According to r²SCAN, phoenicochroite (CrPb2O5) has a minimum first-shell coordination distance d_min of Cr of 1.640 Å and a longest Cr bond length in the first coordination shell of 1.653 Å.
At the HSE06@PBE level, SnHfSi2O8 [Imm2] shows a theoretical energy gap of 4.84 eV.
At the GGA-PBE level, AlSb [F-43m] (-1% uniaxial strain along [111]) (remark: doubtful) shows a direction-averaged optical dielectric constant of 12.09. In experiments on unstrained AlSb (zincblende, F-43m), the electronic permittivity is 10.24 (from refractive index).
At the MACE-MPA-0 (machine-learned potential) level, K2Ca2AsP [P4mm] shows a stiffness matrix element C44 of 4.59 GPa, a Poisson's ratio ν_H in the Hill approximation of 0.311, a polycrystalline longitudinal sound velocity of 4.013 km s⁻¹, a v_t (polycrystal) of 2.102 km s⁻¹ and a Θ_D (elastic) of 220.7 K.
At the GGA-PBE level, LaPtInSi2 [Pmm2] (-1% uniaxial strain along [100]) shows a lattice parameter a of 4.331 Å, a lattice constant b of 4.545 Å, a length of lattice vector c of 10.44 Å, a mass density of 8.162 g/cm^3, an average nearest-neighbor distance ⟨d_NN⟩ of 2.657 Å and a minimum first-shell coordination distance d_min of Si of 2.431 Å.
According to PET-OMat-S (machine-learned potential), CoAuSn8 [C222] has a shear modulus (VRH average) of 20.61 GPa, a Young's modulus (Voigt–Reuss–Hill average) of 54.42 GPa, a Poisson's ratio ν_H in the Hill approximation of 0.321, a polycrystalline longitudinal sound velocity of 3.091 km s⁻¹, a v_t (polycrystal) of 1.588 km s⁻¹ and a Θ_D (elastic) of 182.3 K.
At the LDA+SOC level, ordered Ga0.5In0.5N [P4/mmm] shows a total density of states (TDOS) at E_F of 0.150 states/eV per atom and a Fermi-surface average of v_F of 3.028 10⁵ m/s.
According to GGA-PBE, CsYMoWO8 [P3m1] has a mass density of 3.852 g/cm^3, an average nearest-neighbor distance ⟨d_NN⟩ of 1.950 Å, a lattice parameter a of 6.069 Å, a length of lattice vector c of 8.509 Å and a ⟨d⟩ from the Y site to its 6 NNs of 2.256 Å.
According to BLYP, NiAs-type MgTe [P63/mmc] (-2% biaxial strain in the (10-10) plane) has a CBM effective mass of 0.27 m_0.
According to LAK, Sr2RuTaO6 [P4/mmm] (remark: doubtful: it includes the strain energy of another functional's geometry) has a ΔH_f of -2.81 eV/atom.
According to AM05, rock-salt ZrN [Fm-3m] (at 7.5 GPa) has a density of electronic states g(E) within roughly 0.2 eV on either side of the Fermi level of 0.313 states/eV per atom and a Fermi-surface average of v_F of 10.77 10⁵ m/s.
At the GGA-PBEsol level, Sn2HfZrO6 [P4/mmm] (remark: doubtful) shows a hole effective mass (harmonic mean over directions) of 0.379 m_0.